First-principles data

At the r2SCAN+rVV10 level, the (010) surface of Cs2AuH2 (P21/m) shows a surface formation energy of 0.19 J m-2.